orthorhombic Ag$_{2}$S$_{2}$SeTe (010) (Cmc2$_{1}$), 8.4 Å thick
functional: r2SCAN
VBM depth below vacuum: 5.5 eV

monoclinic CaClO$_{2}$Y (010) (C2/m), 5.9 Å thick
functional: LDA
VBM depth below vacuum: 5.4 eV

rhombohedral HfO$_{3}$Pb (10-11) (R-3), 13.9 Å thick
functional: r2SCAN
VBM depth below vacuum: 5.5 eV

half-Heusler LiMgN (110), 7.0 Å thick
functional: HSE06
VBM depth below vacuum: 4.6 eV

tetragonal BaSe$_{4}$TiZn (100) (P4/nbm), 8.1 Å thick
functional: HISS
VBM depth below vacuum: 6.7 eV

I$_{3}$InMn, (110) thin film, roughly 8 angstroms thick, using the ordered phase's crystallographic axes
functional: LDA
remark: not the ground state
VBM depth below vacuum: 5.7 eV

rhombohedral HS$_{2}$Ta (R3m), 2D form, layer number N = 1
functional: SCAN
VBM depth below vacuum: 6.9 eV

Rb2Cd2OSe2 (C2/m), (010) surface, 4.3 Å film
functional: HISS
VBM depth below vacuum: 3.7 eV

Sn2NiF6 (P-3), (10-10) surface, 5.1 Å film
functional: HSE06
VBM depth below vacuum: 6.9 eV

rhombohedral CaPS$_{3}$ (R-3), 2D form, 3L
functional: r2SCAN+D3(BJ)
VBM depth below vacuum: 7.1 eV

B-O$_{5}$Ta$_{2}$ (110), 9.1 Å thick
functional: WC
VBM depth below vacuum: 6.6 eV

rhombohedral AsGa$_{3}$InP$_{3}$ (11-20) (R3m), 5.9 Å thick
functional: r2SCAN
VBM depth below vacuum: 5.5 eV